{"compound": "orthorhombic NbPd2", "space_group": "Immm, #71", "system": "r2SCAN-relaxed structure, a < b < c", "method": "r2SCAN + Boltzmann transport with a constant relaxation time", "remark": "this method missed its lab check on Hall coefficients for a constant mean free path; the mean Hall coefficient's sign depends on the scattering that is assumed; so anisotropic that a polycrystal's value can lie far from the mean", "ordinary RH (B ∥ a, B → 0, 295 K) [×10⁻¹⁰ m³/C]": -0.005, "ordinary low-field Hall coefficient RH for B ∥ b at 295 K (negative for electrons) [×10⁻¹⁰ m³/C]": -1.32, "ordinary Hall coefficient R0 in the low-field limit (T = 295 K, H ∥ c, negative for electrons) [×10⁻¹⁰ m³/C]": 0.432, "directional mean of the ordinary Hall coefficient for ωcτ ≪ 1 at 295 K (RH < 0 for electrons) [×10⁻¹⁰ m³/C]": -0.298}
{"compound": "tetragonal HfO2 (P42/nmc) whose O sites are 1.56% vacant, uncompensated", "system": "sharing the in-plane lattice of the polar phase's (111) film at +2% biaxial strain, in the orientation where its own energy is lowest, Hf32O63 computational cell", "method": "GGA-PBEsol", "remark": "the same calculation in r2SCAN+rVV10 missed its lab check; the tetragonal cell is distorted, and is tetragonal only on average", "energy above the polar Pca2_1 film [meV per formula unit]": 43.1}
{"compound": "ZB Zn0.67Mg0.33O containing 8.33% strontium (cation basis)", "system": "fully relaxed Zn28Mg16Sr4O48 supercell, one special quasi-random structure", "method": "HSE06 on r2SCAN+rVV10 geometries", "remark": "not checked against measurements", "total energy difference with respect to the wurtzite phase [meV per formula unit]": 29.5}
{"compound": "Ta", "space_group": "Im-3m", "system": "free-standing 3.04 nm thick (110) film, 13 atomic layers, 300 K, current along [1-1-1]", "method": "PBEsol on rescaled r2SCAN geometries", "remark": "not checked against measurements; a lower magnetic state may have been missed", "Sharvin conductance per unit width [G₀/nm]": 55.5, "Sharvin conductance per unit area [×10¹⁵ S/m²]": 1.43, "(G_bal/A)/(G_bal/A)_bulk": 0.791, "σ/σ_bulk (same constant τ)": 0.656}
{"compound": "V_O near the interface of amorphous HfO2 deposited on monolayer WS2", "system": "within a-HfO2, 3.2 Å beyond interface 1, first shell of 3 Hf", "method": "HSE06+D3(BJ)", "remark": "one site in one model", "net spin moment, q = +1 [μB]": 1, "shortest Hf···Hf separation across the vacancy, charge state +1 [Å]": 3.31, "largest atomic Hirshfeld spin population, on Hf, charge state +1 [μB]": 0.35}
{"compound": "amorphous Ga-Zn oxide (Ga:Zn = 1:1)", "system": "Ga atom (neighbours O at 1.78, 1.84 and 1.91 Å; H at 1.67 Å; nearest metal Zn at 2.90 Å; 1.67 Å from the defect) at an O vacancy holding one H (charge -1; as H on metal; the missing O was bonded to 2 Ga and 2 Zn; nearest metals Zn at 1.9 Å, Ga at 2.1 Å, Ga at 2.1 Å, Zn at 2.2 Å and Zn at 3.2 Å)", "method": "LAK on r2SCAN geometries", "remark": "such values missed their lab check; a learned potential made the glass; metals trap two of the electrons, and in HSE06 such forms are almost never as stable as charge +1; the sign means little, as η is near 1", "C_Q (e²qQ/h) of ⁷¹Ga [MHz]": 21.8, "asymmetry parameter η of the electric field gradient tensor": 0.99}
{"compound": "Si44N62H26 supercell representing amorphous SiN:H with 20 at% H", "system": "one N2 molecule, lowest-energy interstitial site of one cell, centre 2.23 Å from the nearest pristine host atom, shortest contact with the host N···H 2.23 Å", "method": "r2SCAN+rVV10", "remark": "not checked against measurements; the glass is a bond-switching model; for the intact gas, which may also react with the glass", "insertion energy (from the gas phase, negative when bound) [eV]": 0.10, "zero-point energy (ZPE) contribution to the energy of solution [eV]": 0.05}
{"compound": "the gas-phase dissociative ionization e⁻ + ZnMe(OSiH3) → Zn(OSiH3)⁺ + CH3 + 2 e⁻", "method": "r2SCAN-D4//ωB97X-D3(BJ)", "remark": "not checked against measurements", "thermochemical reaction threshold ΔE(0 K) [eV]": 11.96}
{"compound": "the reaction star-C4* → CCC* + C* on Al-terminated Al3Ti(110)", "system": "star-C4: three bare carbon atoms around a fourth", "method": "r2SCAN+rVV10//rev-vdW-DF2", "remark": "the same calculation in rev-vdW-DF2 missed its lab check", "reaction barrier measured from the adsorbed reactant [eV]": 0.84}
{"compound": "F on O's site in amorphous In-Ga-Zn oxide (In:Ga:Zn = 3:2:1)", "system": "at an O site originally bonded to Ga at 1.98 Å, Ga at 2.11 Å, In at 2.12 Å, In at 2.19 Å, Fermi level at the conduction band minimum, against ½F2 and ½O2", "method": "r²SCAN", "remark": "a learned potential made the glass; not checked against measurements; one site in one model", "E_f (q = +1) [eV]": -1.08}
{"compound": "α-PbO2-type TiO2 with 2 Bi for Ti and 1 O vacancy in 16 formula units", "system": "lowest arrangement found, stress-free, space group P1", "method": "r2SCAN+rVV10", "remark": "not checked against measurements; the α-PbO2-type cell is partly reconstructed; the α-PbO2-type cell's phonons weren't tested", "min. lattice const. [Å]": 4.619, "intermediate lattice parameter [Å]": 4.939, "largest of the lattice constants a, b and c [Å]": 5.563, "volume per formula unit [Å3]": 31.73, "largest deviation of an atom from its ideal position [Å]": 0.35}
{"compound": "rearrangement of Ti(NH2)I4* into Ti(HI)(NH)I3* on the N/Ti termination of TiN(100)", "method": "rev-vdW-DF2", "remark": "further bonds break past the saddle", "r(N···H) of the scissile bond in the transition structure [Å]": 1.63, "I-H separation at the saddle point for the nascent bond [Å]": 1.75, "imaginary frequency of the transition state (magnitude, rigid slab) [cm-1]": 104, "net adsorbate charge at the transition state from Bader analysis [e]": -0.92, "ZPE correction to Ea,fwd [eV]": -0.19}
{"compound": "zinc-blende GaAs", "space_group": "F-43m", "system": "Ru on Ga's site, net spin 0 μB at charge +1 and 1 μB at charge 0", "method": "DD-r2SCAN", "ΔQ (+1/0) [amu^½ Å]": 2.45, "maximum atomic displacement between charge states +1 and 0 [Å]": 0.12}
{"compound": "anatase polymorph of TiO2", "system": "(100) film at -1% biaxial strain, space group Imma, the ideal anatase cell's axes", "method": "r2SCAN+rVV10", "remark": "this method missed its lab check; r2SCAN+rVV10 missed a lab check of how strain shifts anatase's soft mode", "polar soft-mode frequency ωSM along a [cm-1]": 219, "frequency of the b-polarised soft phonon [cm-1]": 262, "soft-mode frequency along the c axis [cm-1]": 351, "relative contribution of the soft mode to the lattice dielectric constant along a": 0.85, "ratio of the soft-mode dielectric strength to the ionic permittivity along b": 0.75, "relative contribution of the soft mode to the lattice dielectric constant along c": 1}
{"compound": "cubic Ir (iridium)", "space_group": "Fm-3m, #225", "system": "free-standing (110) nanofilm (thickness 1.36 nm), 10-atomic-layer-thick film", "method": "RPBE on rescaled r2SCAN geometries", "remark": "not checked against measurements", "energy per atom relative to the bulk crystal at 0 K [eV atom⁻¹]": 0.349, "surface excess energy based on nominal area at 0 K [J m⁻²]": 2.61}
{"compound": "gas-phase reaction Hf(CH3)2Cp2 + SiH(OSiH3)3 → HfH(CH3)2Cp + Si(OSiH3)3(cyclo[CHCHCHCHCH])", "system": "second reactant: a molecular model of a hydride; surface modeled: silica", "method": "transition-state theory with Eckart tunneling on ωB97M-V//ωB97X-D3(BJ)", "remark": "not checked against measurements; another of the model's groups binds in the highest saddle, which may lie too low", "log10 of the reaction efficiency k/k_coll at 100 °C in the high-pressure limit": -30.6, "log10 of the reaction efficiency k/k_coll at 200 °C in the high-pressure limit": -25.7, "log10 of the reaction efficiency k/k_coll at 300 °C in the high-pressure limit": -22.5, "log10 of the reaction efficiency k/k_coll at 400 °C in the high-pressure limit": -20.2}
{"compound": "gas-phase dissociative electron attachment e⁻ + La(OMe)3 → La(OMe)2⁻ + OCH3", "method": "ωB97M-V//ωB97X-D3(BJ)", "remark": "not checked against measurements", "thermochemical reaction threshold ΔE(0 K) [eV]": 4.03}
{"compound": "bare CoSi2(111), ending in a Si-Co-Si trilayer", "system": "surface Co atom (bonded to 7 Si, and to Se of the adsorbate; 0.5 Å below the adsorbate-free surface's top heavy atom) beside reacted H2Se (split into HSe (on Co and Si) and H (on Co)), coverage 0.91 per nm²", "method": "PBEsol ΔSCF on r2SCAN+rVV10 geometries", "remark": "its lab check passed, but had no case like this; its calibration, in a metal, may not carry over; other products may be lower", "BE(Co 2p3/2) relative to the Fermi edge with single-line experimental calibration [eV]": 778.40}
{"compound": "homogeneous gas reaction in which VCl4 and Al(CH3)3 swap ligands to yield V(CH3)Cl3 and Al(CH3)2Cl", "method": "ωB97X-D3(BJ)", "ΔS of reaction at 1 bar and 298 K [J/(mol K)]": 16.0, "ZPE contribution to the enthalpy of reaction [kJ mol⁻¹]": 1.0}
{"compound": "amorphous-phase HfSiO4", "system": "one Kr atom, single-cell bottleneck in a ring containing 4 hafnium, 2 silicon and 6 oxygen atoms, center-to-nearest-atom distance 2.04 Å in the pristine glass, closest approach 2.67 Å between Kr and O", "method": "transition-state theory on r2SCAN+rVV10", "remark": "not checked against measurements; a learned potential made the glass; the top is approximate, as no saddle converged; uncertain by an order of magnitude or more; a real film may be far more permeable", "decimal logarithm of the permeability P (mol m⁻¹ s⁻¹ Pa⁻¹) of that simulation cell in the dilute-gas limit at 25 °C": -48.5, "decimal logarithm of the permeability P (mol m⁻¹ s⁻¹ Pa⁻¹) of that simulation cell in the dilute-gas limit at 200 °C": -35.9, "decimal logarithm of the permeability P (mol m⁻¹ s⁻¹ Pa⁻¹) of that simulation cell in the dilute-gas limit at 400 °C": -29.5, "decimal logarithm of the permeability P (mol m⁻¹ s⁻¹ Pa⁻¹) of that simulation cell in the dilute-gas limit at 900 °C": -23.0}
{"compound": "antipolar orthorhombic (Pbca) ZrO2 with Mn on 6.25% of the cation sites and compensating vacancies on 3.12% of the O sites", "system": "stress-free, one quasi-random Zr30Mn2O62 cell", "method": "GGA-PBEsol", "remark": "not checked against measurements", "minimum pseudocubic lattice parameter [Å]": 5.014, "intermediate pseudo-cubic cell parameter [Å]": 5.093, "longest cell edge in the pseudocubic setting [Å]": 5.240}
{"compound": "a-InGaO (In:Ga = 1:2)", "system": "O atom (bonded to 3 Ga; 3.79 Å from the defect) at an O vacancy (charge +2; the missing O was bonded to 4 Ga; nearest metals Ga at 2.1 Å, Ga at 2.1 Å, Ga at 2.1 Å, Ga at 2.2 Å and Ga at 3.3 Å)", "method": "HSE06 on r2SCAN geometries", "remark": "such values missed their lab check; a learned potential made the glass", "¹⁷O C_Q [MHz]": 6.17}
{"compound": "amorphous InGaZnO4 of low density (4.75 g/cm³)", "system": "O atom (bonded to 2 In and 1 Ga; to 2 In and 1 Zn without the defect; 2.08 Å from the defect) at an O vacancy (charge +2; the missing O was bonded to 2 In and 1 Ga; nearest metals In at 2.2 Å, Ga at 2.3 Å, Zn at 2.8 Å and In at 3.3 Å)", "method": "LAK on r2SCAN geometries", "remark": "such values missed their lab check; a learned potential made the glass; includes a lasting rearrangement of the glass", "¹⁷O C_Q [MHz]": 4.78}
{"compound": "hexagonal wurtzite GaN with a cation-site Zn fraction of 4.17% and an anion-site O fraction of 4.17%", "system": "fully relaxed Ga46Zn2N46O2 supercell, one special quasi-random structure", "method": "HSE", "remark": "not checked against measurements", "c-axis longitudinal speed of sound under open-circuit conditions [km/s]": 8.07}